Simulation summary

CsCl-type NiAl(110) / 12.1 F atoms nm⁻² / CsCl-type NiAl(110), stacking from bottom to top, close-packed rows parallel
functional: PBEsol + Landauer transport
remark: the same calculation in r2SCAN missed its lab check on sharp joins of pure metals; an idealized interface; a lower structure may exist
area-normalized resistance: 2.90 fΩ m²
mean electron reflection probability: 75.0 %
G/A (Landauer): 0.2581 ×10¹⁵ S/m²

the aqueous cleavage of the Si-Si bond of Si(OH)3-SiH3 (a cluster model of silicon) by HF, 4 further explicit waters, etchant at 1 mol/L, associative path
functional: PBE0-D3(BJ)/SMD//B3LYP-D4
remark: this method missed its lab check; the change with temperature is unreliable
lg(k/s⁻¹) per bond from Eyring theory at 80 °C and c(etchant) = 1 mol/L: 1.4

P21/c ZrO<sub>2</sub> co-doped with 3.12% Y on the cation sublattice and 1.56% F on the anion sublattice, relaxed lattice parameters and positions (zero stress), one Zr<sub>31</sub>YO<sub>63</sub>F SQS, no configurational averaging
functional: r2SCAN+rVV10
density: 5.805 g cm⁻³
effective frequency of the polar phonons: 347 cm-1

gaseous SnMe2(OCH2CF3), name: dimethyl(2,2,2-trifluoroethoxo)tin
functional: ωB97M-V//ωB97X-D3(BJ)
remark: not checked against measurements
electron affinity (adiabatic): 2.30 eV

clean Ge(001)-2×1, reaction Ga (adatom) + Ge (top layer) → Ga (top layer) + Ge (adatom) (incorporation of an adatom), 2.56 nm² cell
functional: HSE06-D3(BJ)//r2SCAN+rVV10
remark: not checked against measurements
ΔE<sub>inc</sub> (negative if favourable): 0.07 eV

Ca/Ge co-substituted wurtzite GaN with cation-site fractions of 16.7% Ca and 16.7% Ge, fully relaxed, one Ga<sub>32</sub>Ca<sub>8</sub>Ge<sub>8</sub>N<sub>48</sub> SQS, lowest unconstrained polarization switching pathway found for 48 f.u.
functional: r2SCAN+rVV10
remark: not checked against measurements
polarization reversal barrier: 80.6 meV per formula unit

dissociation of adsorbed SiF<sub>3</sub>N(CH<sub>3</sub>)<sub>2</sub> into adsorbed N(CH<sub>3</sub>)<sub>2</sub> and SiF<sub>3</sub> on the Si-terminated TaSi<sub>2</sub>(10-12) surface
functional: harmonic transition-state theory on optB88-vdW//rev-vdW-DF2
remark: the same calculation in rev-vdW-DF2 missed its lab check on barriers
log10 of the forward rate constant in s⁻¹ at 200 °C: 7.1
log10 of the forward rate constant in s⁻¹ at 300 °C: 7.9
log10 of the forward rate constant in s⁻¹ at 400 °C: 8.5
log10 of the reverse reaction rate per site in s⁻¹ at unit coverages and 300 °C: 3.1
log₁₀ of the surface reaction probability per collision from the gas phase at 300 °C: -4.1

(001) surface of SnF<sub>4</sub>, reaction Sn* + 4 F* + 3 CH4(g) → Sn vacancy + SnF(CH3)3(g) + 3 HF(g) at a top Sn atom (originally bonded to 6 F), 1.65 nm² slab cell
functional: rev-vdW-DF2//r2SCAN+rVV10
remark: r2SCAN+rVV10 missed its lab check on which materials etch
ΔE<sub>rxn</sub> per atom removed (overall reaction): 5.19 eV

O vacancy in amorphous In–Ga–O with a cation ratio In:Ga of 1:1, site-averaged
functional: HISS
remark: a learned potential made the glass; leaves out levels buried in the valence band, so may be too shallow; some of its traps are shallow in r2SCAN, and may ionise in a larger cell
occupied defect Kohn–Sham eigenvalue relative to the CBM, charge 0: -1.97 eV

wurtzite Ga0.75Sc0.25N with Lu on 12.5% of the cation sites, stress-free, one quasi-random Ga30Sc12Lu6N48 cell, single domain
functional: DFT-PBEsol
remark: not checked against measurements
stiffness coefficient C11: 256 GPa
stiffness coefficient C12: 138 GPa
stiffness coefficient C13: 120 GPa
stiffness coefficient C33: 186 GPa
stiffness coefficient C44: 73 GPa

atomic F adsorbed on N-terminated ε-TaN(10-11)
functional: rev-vdW-DF2
nearest surface Ta distance from adsorbate F: 1.90 angstrom

cobalt disilicide [Fm-3m], freestanding (100) thin film (t = 1.77 nm), 13 atomic layers, symmetric Si termination
functional: PBEsol on rescaled r2SCAN geometries
N(E<sub>F</sub>): 0.412 states/(eV atom)

tetragonal ZrO<sub>2</sub> (P42/nmc) whose cation sites are 6.25% Y and 6.25% Gd and whose O sites are 3.12% vacant for charge compensation, relaxed lattice parameters and positions (zero stress), one Zr<sub>28</sub>Y<sub>2</sub>Gd<sub>2</sub>O<sub>62</sub> SQS, no configurational averaging
functional: r2SCAN+rVV10
remark: not checked against measurements; 4f levels left out
calculated energy band gap (counting any defect levels): 4.4 eV

Cl substituting for Co at the coincidence interface of Si-terminated CoSi2(111) with β-Si3N4(0001), one solute atom per 0.49 nm², matched at 4:1 surface cells, rotated by 0°, Si3N4 strained by -1.2% and -1.2%
functional: DFT-r2SCAN
remark: not checked against measurements; an idealized interface, with no sites tried inside the Si3N4; may not be fully relaxed; the fracture surfaces are metastable; includes a transfer of charge that parted faces wouldn't have
surface segregation energy from a substitutional site in bulk CoSi<sub>2</sub> to the Si<sub>3</sub>N<sub>4</sub> fracture surface (negative if favorable): -3.46 eV

amorphous SiO<sub>2</sub> with a surface OH density of 4.1 nm⁻², band of the Si-O stretch of OH bonded to Si (mixed with the motion of the slab's own bonds; 2 modes per cell) at the reacting site after the step O-H* + Si(nPr)(OMe)3 → O-Si(nPr)(OMe)2* + MeOH, 1.5 nm² per periodic cell
functional: r2SCAN+rVV10
remark: one small patch, and a learned potential made the glass; the product may have lower forms
mean bond distance of the stretching bonds: 1.612 angstrom
Cartesian interatomic force constant along the bond: 28.3 eV/Å²

m-ZrO<sub>2</sub> (space group P21/c) with substitutional Y at 6.25% and Ga at 6.25% of cation sites plus charge-compensating vacancies at 3.12% of O sites, relaxed lattice parameters and positions (zero stress), one Zr<sub>28</sub>Y<sub>2</sub>Ga<sub>2</sub>O<sub>62</sub> SQS, no configurational averaging
functional: DFT-r2SCAN
remark: not checked against measurements
energy relative to the polar o-phase (Pca2_1): -33.5 meV per formula unit

gas-phase dissociation ZrCl3(SMe) → ZrCl2(SMe) + Cl
functional: B2GP-PLYP-D3(BJ)//ωB97X-D3(BJ)
remark: not checked against measurements
bond dissociation energy (BDE) at 0 K: 5.07 eV

Cl⁻ formation from gaseous C<sub>2</sub>HCl<sub>3</sub> by electron-induced ion-pair dissociation, leaving a rearranged CCl<sub>2</sub>CH⁺ fragment, parent molecule: trichloroethylene
functional: CCSD(T)//ωB97X-D3(BJ)
remark: not checked against measurements
thermochemical onset at 0 K: 8.97 eV

amorphous In-Ga mixed oxide with a molar In-to-Ga ratio of 1:2, O atom (neighbours Ga at 1.96 Å (which has 5 O), Ga at 2.02 Å (5 O), In at 2.14 Å (5 O), Ga at 2.24 Å (6 O)), melt-quench model no. 1, without defects
functional: DFT-r2SCAN
remark: not checked against measurements; a learned potential made the glass
initial-state O 1s core-level binding energy shift relative to the O average in the defect-free film: 0.58 eV

clean amorphous InGaZnO<sub>4</sub>, surface O atom (bonded to 2 Ga, and to Si of the adsorbate; 0.4 Å below the adsorbate-free surface's top heavy atom) beside reacted SiMe3Cl (split into C3H9Si (on O) and Cl (on Zn)), θ = 0.86 nm⁻²
functional: PBEsol ΔSCF on r2SCAN+rVV10 geometries
remark: its lab check passed, but had no case like this; one small patch, and a learned potential made the glass; other products may be lower
binding energy E<sub>b</sub> of the oxygen 1s level with respect to the vacuum level of the surface without adsorbates (calibrated to one measured line): 537.96 eV
ΔE<sub>B</sub>(O 1s) relative to the substrate line: 1.88 eV

C substituting for Si at the Σ11 (113)[1-10] symmetric tilt grain boundary in fluorite NiSi2, one solute atom per 0.72 nm²
functional: RPBE
remark: not checked against measurements
Rice-Wang embrittlement energy per solute atom, signed negative for embrittlers and positive for cohesion enhancers, solute at its lowest-energy site on either fracture surface: 0.61 eV

gas-phase dissociative ionization e⁻ + SnCl2(NMe3) → SnCl(NMe3)⁺ + Cl + 2 e⁻
functional: ωB97M-V//ωB97X-D3(BJ)
remark: not checked against measurements
thermochemical onset at 0 K: 10.10 eV

gas-phase dissociative ionization e⁻ + CoCl2(SMe2) → CoCl(SMe2) + Cl⁺ + 2 e⁻
functional: PBE0-D3(BJ)//ωB97X-D3(BJ)
remark: not checked against measurements
thermochemical onset at 0 K: 16.67 eV

Ta<sub>4</sub>N<sub>5</sub> [I4/m], Co-for-Ta substitution
functional: DFT-r2SCAN
Co Bader charge: 0.95 e
local magnetic moment on Co: 2.00 μ_B
relaxation volume: -1.0 Å^3
nearest Co–N separation: 2.06 angstrom